Computed values

HSE06 ΔSCF on r2SCAN+rVV10 geometries gives a Si atom (in Cl5Si2; bonded to 3 Cl and Si) of the adsorbed product of the step N-H* + Si2Cl6 → N-Si(SiCl3)Cl2* + HCl (SiCl3 = trichlorosilyl) on β-Si₃N₄(0001) (6.0 NH₂/nm², 6.0 NH/nm²) (coverage 0.67 per nm²) (remark: not checked against measurements; the product may have lower forms) a Si 2p3/2 CLS vs. the Si site with 3 Cl and one Si as bonded neighbors in gas-phase Si₂Cl₆ of -1.75 eV.
RPBE ΔSCF on r2SCAN+rVV10 geometries predicts that a Si atom (in C6H14NSi; bonded to N, and to O and 2 Ir of the surface) of reacted SiH3(NiPr2) (split into C6H14NSi (on Ir and O), 2 × H (on Ir) and OH (with O from the slab, with no bond to the surface)) on Ir(111) slab with a p(2×2) array of O adatoms in threefold fcc positions (¼ monolayer) (coverage 0.98 per nm²) (remark: not checked against measurements; other products may be lower) has a ΔEB(Si 2p3/2) relative to Si bound to 3 H and N in gaseous SiH₃(NiPr₂), after adding the work function Φ of the adsorbate-free surface of -0.35 eV.
r2SCAN ΔSCF on r2SCAN+rVV10 geometries gives a Si atom (bonded to 3 C and Cl) of intact adsorbed SiMe3Cl on bare α-Al2O3(0001) (coverage 0.73 per nm²) (remark: not checked against measurements; at best metastable, as a reacted form is lower) a shift of the silicon 2p3/2 binding energy from that of silicon bonded to 3 C and one Cl in trimethylsilyl chloride vapour of 0.12 eV, an initial-state part of the Si 2p3/2 shift (relative to Si bonded to 3 C and Cl in gaseous SiMe3Cl) of 0.93 eV and a final-state (screening) part of the Si 2p3/2 shift (relative to Si bonded to 3 C and Cl in gaseous SiMe3Cl) of -0.81 eV.
PBEsol ΔSCF on r2SCAN+rVV10 geometries gives a Si atom (in C2H6NSi; bonded to H, N and C, and to O of the surface) of the adsorbed product of the step O-SiH(NMe2)2* → O-SiH(NMeCH2)* + HNMe2 (earlier: SiH(NMe2)3 binds at O-H and loses NMe2 as HNMe2) on a-SiO₂ (4.1 OH/nm²) (coverage 0.69 per nm²) (remark: not checked against measurements; one small patch, and a learned potential made the glass; the surface is metastable, as it has a lower form; the product may have lower forms) a core-level Si 2p3/2 binding-energy shift (relative to Si bonded to H and 3 N in gaseous SiH(NMe2)3) of 1.51 eV.
r2SCAN ΔSCF on r2SCAN+rVV10 geometries predicts that a Si atom (in CH3Cl2Si; bonded to C and 2 Cl, and to Si of the surface) of reacted SiMeCl3 (split into CH3Cl2Si (on Si) and Cl (on Si)) on bare Si(100), with buckled dimers (p(2×2)) (coverage 0.85 per nm²) (remark: not checked against measurements; other products may be lower) has a core-level Si 2p3/2 binding-energy shift (relative to Si bonded to C and 3 Cl in gaseous SiMeCl3) of -2.51 eV, an initial-state part of the Si 2p3/2 shift (relative to Si bonded to C and 3 Cl in gaseous SiMeCl3) of -0.45 eV and a final-state (screening) part of the Si 2p3/2 shift (relative to Si bonded to C and 3 Cl in gaseous SiMeCl3) of -2.06 eV.
HSE06 ΔSCF on r2SCAN+rVV10 geometries predicts that a Si atom (bonded to N and 3 C) of intact adsorbed SiMe3(NMe2) on amorphous HfO2 with 6.7 OH per nm² (coverage 0.84 per nm²) (remark: not checked against measurements; one small patch, and a learned potential made the glass) has a ΔBE(Si 2p3/2) vs. Si bonded to N and 3 C in Me3SiNMe2(g) of -0.46 eV.
RPBE ΔSCF on r2SCAN+rVV10 geometries predicts that a Si atom (in C3H9Si; bonded to 3 C, and to 3 W of the surface) of reacted SiMe3Cl (split into C3H9Si (on W) and Cl (on W)) on clean W(110) surface (coverage 0.88 per nm²) (remark: not checked against measurements; other products may be lower) has a Si 2p3/2 XPS chemical shift vs. Si bonded to 3 C and Cl in TMCS vapor with the work function of the adsorbate-free surface added of -2.21 eV.
RPBE ΔSCF on r2SCAN+rVV10 geometries predicts that a Si atom (in C3H9Si; bonded to 3 C, and to O of the surface) of the adsorbed product of the step SiMe3(NMe2) → SiMe3* + NMe2* on Ru(0001), with a quarter layer of O in hcp hollows (2×2) (coverage 0.99 per nm²) (remark: not checked against measurements; the product may have lower forms) has a core-level Si 2p3/2 binding-energy shift (relative to Si bonded to N and 3 C in gaseous SiMe3(NMe2), after adding the adsorbate-free surface's work function) of -0.04 eV.
PBEsol ΔSCF on r2SCAN+rVV10 geometries predicts that a Si atom (in C3H7Si; bonded to C, and to 4 Mo of the surface) of reacted Si(nPr)Cl3 (split into C3H7Si (on Mo) and 3 × Cl (on Mo)) on clean Mo(110) surface (coverage 0.89 per nm²) (remark: not checked against measurements; other products may be lower) has a core-level Si 2p3/2 binding-energy shift (relative to Si bonded to C and 3 Cl in gaseous Si(nPr)Cl3, after adding the adsorbate-free surface's work function) of -5.23 eV.
r2SCAN ΔSCF on r2SCAN+rVV10 geometries gives a Si atom (bonded to 3 H and Cl) of intact adsorbed SiH3Cl on clean (110) surface of RuAl (coverage 1.00 per nm²) (remark: not checked against measurements; at best metastable, as a reacted form is lower) a ΔEB(Si 2p3/2) relative to Si bound to 3 H and Cl in gaseous SiH₃Cl, after adding the work function Φ of the adsorbate-free surface of -1.67 eV, an initial-state part of the Si 2p3/2 shift (relative to Si bonded to 3 H and Cl in gaseous SiH3Cl, after adding the adsorbate-free surface's work function) of 0.82 eV and a final-state (screening) part of the Si 2p3/2 shift (relative to Si bonded to 3 H and Cl in gaseous SiH3Cl, after adding the adsorbate-free surface's work function) of -2.49 eV.
r2SCAN ΔSCF on r2SCAN+rVV10 geometries gives a Si atom (bonded to 3 Cl and Si) of intact adsorbed Si2Cl6 on bare, unpassivated amorphous InGaZnO₄ (coverage 0.86 per nm²) (remark: not checked against measurements; one small patch, and a learned potential made the glass; at best metastable, as a reacted form is lower) a Si 2p3/2 CLS vs. the Si site with 3 Cl and one Si as bonded neighbors in gas-phase Si₂Cl₆ of -0.92 eV, a Si 2p3/2 chemical shift in the initial-state approximation, referenced to silicon bonded to 3 Cl and one Si in the free Si₂Cl₆ molecule of 0.14 eV and a Si 2p3/2 BE shift due to final-state effects (ref. Si bound to 3 Cl and Si in Si₂Cl₆ vapour) of -1.06 eV.
r2SCAN ΔSCF on r2SCAN+rVV10 geometries predicts that a Si atom (in C3H9Si; bonded to 3 C, and to Si of the surface) of reacted SiMe3F (split into C3H9Si (on Si) and F (on Si)) on bare Pnma-NiSi(010) (shortest cell edge along b) (coverage 0.89 per nm²) (remark: not checked against measurements; the thin slab distorts; the surface is metastable, as it has a lower form; other products may be lower) has a core-level Si 2p3/2 binding-energy shift (relative to Si bonded to F and 3 C in gaseous SiMe3F, after adding the adsorbate-free surface's work function) of -2.88 eV, an initial-state part of the Si 2p3/2 shift (relative to Si bonded to F and 3 C in gaseous SiMe3F, after adding the adsorbate-free surface's work function) of -0.11 eV and a final-state (screening) part of the Si 2p3/2 shift (relative to Si bonded to F and 3 C in gaseous SiMe3F, after adding the adsorbate-free surface's work function) of -2.77 eV.
PBEsol ΔSCF on r2SCAN+rVV10 geometries predicts that a Si atom (bonded to H and 3 C) of intact adsorbed SiHMe3 on clean (100) surface of TiN (coverage 0.86 per nm²) (remark: not checked against measurements; the hole is probably overscreened in this small cell) has a core-level Si 2p3/2 binding-energy shift (relative to Si bonded to H and 3 C in gaseous SiHMe3, after adding the adsorbate-free surface's work function) of -1.21 eV.
r2SCAN ΔSCF on r2SCAN+rVV10 geometries predicts that a Si atom (bonded to 2 H, and to 3 Cu of the surface) of intact adsorbed Si3H8 on clean Cu(111) surface (coverage 1.14 per nm²) (remark: not checked against measurements; partly dissociated, with a bond stretched by over 18%) has a core-level Si 2p3/2 binding-energy shift (relative to Si bonded to 2 H and 2 Si in gaseous Si3H8, after adding the adsorbate-free surface's work function) of -1.64 eV, an initial-state part of the Si 2p3/2 shift (relative to Si bonded to 2 H and 2 Si in gaseous Si3H8, after adding the adsorbate-free surface's work function) of 1.41 eV and a final-state (screening) part of the Si 2p3/2 shift (relative to Si bonded to 2 H and 2 Si in gaseous Si3H8, after adding the adsorbate-free surface's work function) of -3.05 eV.
r2SCAN ΔSCF on r2SCAN+rVV10 geometries predicts that a Si atom (in SiH3; bonded to 3 H, and to Co of the surface) of reacted Si2H6 (split into SiH3 (on Co) and SiH3 (on Co and Si)) on bare CoSi2(111), ending in a Si-Co-Si trilayer (coverage 0.91 per nm²) (remark: not checked against measurements; other products may be lower) has a chemical shift of the silicon 2p3/2 binding energy relative to Si with 3 H and one Si as neighbours in Si₂H₆ vapour after adding the work function of the surface without adsorbate of -2.05 eV, a Si 2p3/2 BE shift due to initial-state effects (reference: Si attached to 3 H and one other Si in an isolated Si₂H₆ molecule, after addition of the work function of the surface without adsorbate) of 0.62 eV and a Si 2p3/2 binding-energy shift due to final-state screening (relative to Si with bonds to 3 H and Si in Si₂H₆ vapour, after adding the adsorbate-free surface's work function) of -2.67 eV.